Calculated properties

| Formula | Space group | System | Method | Remark | Binding energy E_b (positive values indicate an attractive interaction) [eV] |
|---|---|---|---|---|---|
| Cu | Fm-3m | substitutional P-P pair on Cu sites, 108-site supercell, 4.42 Å apart, on lattice sites 4.37 Å apart, sharing 2 host neighbours | r²SCAN | this method missed its lab check on indium's pairs in Cu and Ag | -0.047 |